{"compound": "an antiparallel bilayer of HfS2 in AbC AcB stacking", "system": "at +2% biaxial strain, sites lettered from the bottom, anions in capitals", "method": "rev-vdW-DF2 with spin-orbit coupling", "remark": "not checked against measurements", "mean on-site electrostatic potential of the top layer with respect to that of the bottom layer [mV]": 19.7}
{"compound": "parallel-aligned GaS homobilayer with AbbA-BccB stacking order", "system": "sites lettered from the bottom, anions in capitals", "method": "rev-vdW-DF2 with spin-orbit coupling", "remark": "not checked against measurements", "mean on-site electrostatic potential of the top layer with respect to that of the bottom layer [mV]": -16.5}
{"compound": "3R-like MoSi2N4 homobilayer with the stacking sequence AbBcBbA BcCaCcB", "system": "sites lettered from the bottom, anions in capitals", "method": "HSE06 on r2SCAN+rVV10 geometries", "remark": "not checked against measurements", "mean on-site electrostatic potential of the top layer with respect to that of the bottom layer [mV]": 122.4}
{"compound": "parallel-stacked BN bilayer with the top-layer anions directly above the bottom-layer cations", "system": "under a vertical pressure of 2 GPa, sites lettered from the bottom, anions in capitals", "method": "rev-vdW-DF2 with spin-orbit coupling", "remark": "not checked against measurements", "mean on-site electrostatic potential of the top layer with respect to that of the bottom layer [mV]": 187.5}
{"compound": "a parallel bilayer of InSe in AbbA BccB stacking", "system": "under a vertical pressure of 2 GPa, sites lettered from the bottom, anions in capitals", "method": "rev-vdW-DF2 with spin-orbit coupling", "remark": "not checked against measurements", "mean on-site electrostatic potential of the top layer with respect to that of the bottom layer [mV]": -14.5}
{"compound": "a bilayer of α-In2Se3 (fourfold side down) on α-In2Se3 (fourfold side up) in AcBbA BcCaB stacking", "system": "at +1% biaxial strain, sites lettered from the bottom, anions in capitals", "method": "HSE06 on r2SCAN+rVV10 geometries", "remark": "not checked against measurements; a layer's own planes slip at some shifts, so it may keep its form only by symmetry", "mean on-site electrostatic potential of the top layer with respect to that of the bottom layer [mV]": 5.7}
{"compound": "antiparallel SnSe2 homobilayer with the stacking sequence AbC AcB", "system": "at -4% biaxial strain, sites lettered from the bottom, anions in capitals", "method": "HSE06 on r2SCAN+rVV10 geometries", "remark": "not checked against measurements", "mean on-site electrostatic potential of the top layer with respect to that of the bottom layer [mV]": 7.4}
{"compound": "a bilayer of α-In2Se3-type Ga2S3 (fourfold side up) on α-In2Se3-type Ga2S3 (fourfold side down) in AbBcA BaCcB stacking", "system": "sites lettered from the bottom, anions in capitals", "method": "rev-vdW-DF2 with spin-orbit coupling", "remark": "not checked against measurements", "mean on-site electrostatic potential of the top layer with respect to that of the bottom layer [mV]": 32.5}
{"compound": "antiparallel PtSe2 homobilayer with the stacking sequence AbC AcB", "system": "under a vertical pressure of 2 GPa, sites lettered from the bottom, anions in capitals", "method": "rev-vdW-DF2 with spin-orbit coupling", "remark": "not checked against measurements", "mean on-site electrostatic potential of the top layer with respect to that of the bottom layer [mV]": 95.9}
{"compound": "antiparallel SnS2 homobilayer with the stacking sequence AbC AcB", "system": "at -2% biaxial strain, sites lettered from the bottom, anions in capitals", "method": "HSE06 on r2SCAN+rVV10 geometries", "remark": "not checked against measurements", "mean on-site electrostatic potential of the top layer with respect to that of the bottom layer [mV]": 1.6}
{"compound": "antiparallel PtS2 homobilayer with the stacking sequence AbC AcB", "system": "at +2% biaxial strain, sites lettered from the bottom, anions in capitals", "method": "rev-vdW-DF2 with spin-orbit coupling", "remark": "not checked against measurements", "mean on-site electrostatic potential of the top layer with respect to that of the bottom layer [mV]": 100.0}